Simulation summary

Q: What does r2SCAN give for Ba3Bi2TeO9 [P-3c1, #165]?
A: The net magnetic moment is 0.00 μB/atom.

Measurements on Nd3Co11B4 (P6/mmm) find a saturation moment per atom of 0.744 μB.
Task: estimate the r2SCAN result for Nd3Co11B4 [P6/mmm, #191] (remark: 4f moments left out).
Answer: net magnetic moment 0.55 μB/atom

Task: estimate the r2SCAN result for PaUTi [P-6m2].
Answer: net magnetic moment 0.00 μB/atom

Task: estimate the r2SCAN result for RbMoBr4 [C2/c, #15].
Answer: net magnetic moment 0.00 μB/atom

Q: What does HSEsol give for CsTlBr3 [Fm-3m, #225]?
A: The net magnetic moment is 0.00 μB/atom.

Q: What does r2SCAN give for Cr3SnC [Pm-3m, #221]?
A: The net magnetic moment is 0.00 μB/atom.

Q: What does r2SCAN+rVV10 give for K2Mg2(CO3)3 [R32, #155]?
A: The net magnetic moment is 0.00 μB/atom.

Q: What does r2SCAN give for CaCu2Ga [P63/mmc]?
A: The net magnetic moment is 0.00 μB/atom.

Task: estimate the HSE06 result for scheelite-type HfSiO4 [I41/a, #88].
Answer: net magnetic moment 0.00 μB/atom

Q: What does PBE give for Ca3Cu2Zn2P4 [P-3m1, #164]?
A: The net magnetic moment is 0.00 μB/atom.

Task: estimate the r2SCAN result for Ca2Mn2CoAs3 [Cmcm, #63].
Answer: net magnetic moment 0.00 μB/atom

Task: estimate the r2SCAN result for FeCo3Al2 [P-3m1, #164].
Answer: net magnetic moment 0.85 μB/atom

Task: estimate the r2SCAN+U result for KAgCrF6 [P2/m, #10].
Answer: net magnetic moment 0.00 μB/atom

Task: estimate the r2SCAN+rVV10 result for VCl2·2H2O [C2/m, #12].
Answer: net magnetic moment 0.00 μB/atom

Task: estimate the r2SCAN result for Ba2SrZr2O7 [Cmc21, #36].
Answer: net magnetic moment 0.00 μB/atom

Task: estimate the PBE result for PbIBr [Pnma].
Answer: net magnetic moment 0.00 μB/atom